crystal & symmetry & case & method & remark & result \\
\hline
V$_2$W$_3$ & C2/m, no. 12 & +3.6% uniaxial strain along [001], other dimensions held & PBEsol & - & electronic density of states near the Fermi level (within about 0.2 eV) 0.622 states/eV per atom; uniaxial tensile stress (negative in compression) 12.65 GPa \\
VCl & Fm$\bar{3}$m, no. 225 & - & r²SCAN & not the ground state & electronic density of states near the Fermi level (within about 0.2 eV) 0.843 states/eV per atom; Fermi-surface average of v$_F$ 3.927 10⁵ m/s; spin polarization P close to the Fermi level 78.07 %; C12 22.72 GPa; C44 -0.10 GPa; highest spin magnetic moment among all atomic sites 3.207 μ_B \\
SmPtSi3 & I4mm & -0.5% biaxial strain in the (001) plane & PBE & - & electronic density of states near the Fermi level (within about 0.2 eV) 1.756 states/eV per atom; spin polarization P close to the Fermi level 83.79 %; highest spin magnetic moment among all atomic sites 5.391 μ_B; strain energy per atom 0.500 meV atom⁻¹; direction-averaged in-plane stress σ$_{ip}$ (positive for tension) -0.818 GPa \\
Al & Fm$\bar{3}$m, no. 225 & +1% uniaxial strain along [111] & PBE & - & electronic density of states near the Fermi level (within about 0.2 eV) 0.397 states/eV per atom; Fermi-surface average of v$_F$ 15.18 10⁵ m/s; strain energy per atom 0.039 meV atom⁻¹; uniaxial tensile stress (negative in compression) 0.641 GPa \\
NbN & Fm-3m & - & vdW-DF-cx & - & electronic density of states near the Fermi level (within about 0.2 eV) 0.490 states/eV per atom \\
Sn$_2$GeSi & Pmm2, no. 25 & +0.75% biaxial strain in the (100) plane & PBEsol & - & electronic density of states near the Fermi level (within about 0.2 eV) 0.075 states/eV per atom; strain energy per atom 1.040 meV atom⁻¹; direction-averaged in-plane stress σ$_{ip}$ (positive for tension) 0.857 GPa \\
ZrW$_2$N$_3$ & P$\bar{3}$m1, no. 164 & - & SCAN & - & electronic density of states near the Fermi level (within about 0.2 eV) 0.397 states/eV per atom \\
rock-salt ZrN & - & - & SCAN & - & electronic density of states near the Fermi level (within about 0.2 eV) 0.324 states/eV per atom; Fermi-surface average of v$_F$ 10.41 10⁵ m/s \\
PtPdSi4 & R-3m & - & MS2 & - & electronic density of states near the Fermi level (within about 0.2 eV) 0.441 states/eV per atom \\
SnSeTe & P3m1, no. 156 & -2.25% uniaxial strain along [1-100] & PBE+D3(BJ) & - & electronic density of states near the Fermi level (within about 0.2 eV) 0.503 states/eV per atom; Fermi-surface average of v$_F$ 6.576 10⁵ m/s; strain energy per atom 2.013 meV atom⁻¹; uniaxial tensile stress (negative in compression) -0.953 GPa \\
Sc$_3$Si$_2$Cl & P$\bar{3}$m1, no. 164 & - & rSCAN & - & electronic density of states near the Fermi level (within about 0.2 eV) 0.308 states/eV per atom \\
PtNiSi$_2$ & Pmn2$_1$, no. 31 & +0.8% biaxial strain in the (100) plane & r²SCAN & - & electronic density of states near the Fermi level (within about 0.2 eV) 0.285 states/eV per atom \\
Nb$_3$MoO$_6$ & R3, no. 146 & +1% biaxial strain in the (0001) plane, other dimensions held & r²SCAN & - & electronic density of states near the Fermi level (within about 0.2 eV) 0.669 states/eV per atom; strain energy per atom 3.245 meV atom⁻¹; direction-averaged in-plane stress σ$_{ip}$ (positive for tension) 4.834 GPa \\
PtGe$_2$ & Pnnm, no. 58 & +1.5% shear strain between [010] and [100] & PBEsol & - & electronic density of states near the Fermi level (within about 0.2 eV) 0.370 states/eV per atom \\
Sr$_2$AgO$_4$ & I4/mmm, no. 139 & - & PBE & doubtful & electronic density of states near the Fermi level (within about 0.2 eV) 0.167 states/eV per atom \\
LaPtSi & I4$_1$md, no. 109 & - & LDA & - & electronic density of states near the Fermi level (within about 0.2 eV) 0.657 states/eV per atom \\
SiGe & P6$_3$/mmc, no. 194 & - & LDA (VWN) & - & electronic density of states near the Fermi level (within about 0.2 eV) 0.348 states/eV per atom; Fermi-surface average of v$_F$ 11.69 10⁵ m/s \\
CuZr & Pm$\bar{3}$m, no. 221 & +1% uniaxial strain along [110] & r²SCAN & - & electronic density of states near the Fermi level (within about 0.2 eV) 1.387 states/eV per atom; Fermi-surface average of v$_F$ 2.910 10⁵ m/s; strain energy per atom 0.292 meV atom⁻¹; uniaxial tensile stress (negative in compression) 0.544 GPa \\
Mo$_2$CoNiSi$_2$ & R$\bar{3}$m, no. 166 & - & WC & - & electronic density of states near the Fermi level (within about 0.2 eV) 0.895 states/eV per atom; spin polarization P close to the Fermi level 18.84 %; highest spin magnetic moment among all atomic sites 1.009 μ_B \\
Ca$_2$Ru$_2$N$_3$F$_3$ & Fmm2, no. 42 & - & SCAN & - & electronic density of states near the Fermi level (within about 0.2 eV) 0.170 states/eV per atom \\
PtCoSi$_2$ & Pmc2$_1$, no. 26 & +2.4% uniaxial strain along [100] & LDA & - & electronic density of states near the Fermi level (within about 0.2 eV) 0.196 states/eV per atom; strain energy per atom 3.054 meV atom⁻¹; uniaxial tensile stress (negative in compression) 3.693 GPa \\
PtCdSi & F$\bar{4}$3m, no. 216 & - & PBEsol & - & electronic density of states near the Fermi level (within about 0.2 eV) 0.417 states/eV per atom; Fermi-surface average of v$_F$ 9.717 10⁵ m/s \\
VWC$_2$ & R$\bar{3}$m, no. 166 & - & PBEsol & - & electronic density of states near the Fermi level (within about 0.2 eV) 0.517 states/eV per atom; Fermi-surface average of v$_F$ 5.704 10⁵ m/s \\
Ca$_2$CuO$_3$ & Immm, no. 71 & on the lattice of Sr2CuO3 & AM05 & - & electronic density of states near the Fermi level (within about 0.2 eV) 0.128 states/eV per atom \\
TiWVC2 & R3m & +3.6% biaxial strain in the (0001) plane, other dimensions held & r²SCAN & - & electronic density of states near the Fermi level (within about 0.2 eV) 0.410 states/eV per atom; strain energy per atom 49.01 meV atom⁻¹; direction-averaged in-plane stress σ$_{ip}$ (positive for tension) 18.15 GPa \\
HfMoN$_2$ & P$\bar{3}$m1, no. 164 & - & PBEsol & doubtful & electronic density of states near the Fermi level (within about 0.2 eV) 0.282 states/eV per atom \\
C11b NbSi$_2$ & I4/mmm, no. 139 & - & PBE & - & electronic density of states near the Fermi level (within about 0.2 eV) 0.314 states/eV per atom; Fermi-surface average of v$_F$ 6.764 10⁵ m/s \\
TaN & P-62m & - & rSCAN & - & electronic density of states near the Fermi level (within about 0.2 eV) 0.084 states/eV per atom \\
PbSnO$_2$Se & I4mm, no. 107 & at 9 GPa & PBE & - & electronic density of states near the Fermi level (within about 0.2 eV) 0.295 states/eV per atom \\
CoPdPt$_2$Ge$_2$Si$_2$ & I4mm, no. 107 & +1.5% biaxial strain in the (001) plane, other dimensions held & PBEsol & - & electronic density of states near the Fermi level (within about 0.2 eV) 0.221 states/eV per atom; strain energy per atom 6.959 meV atom⁻¹; direction-averaged in-plane stress σ$_{ip}$ (positive for tension) 5.153 GPa \\
Pd$_2$CoNiO$_4$ & C2/m, no. 12 & - & PBEsol & - & electronic density of states near the Fermi level (within about 0.2 eV) 0.484 states/eV per atom; spin polarization P close to the Fermi level 30.00 %; highest spin magnetic moment among all atomic sites 0.596 μ_B \\
RuWN$_2$ & R$\bar{3}$m, no. 166 & - & r²SCAN & - & electronic density of states near the Fermi level (within about 0.2 eV) 0.585 states/eV per atom; Fermi-surface average of v$_F$ 5.575 10⁵ m/s \\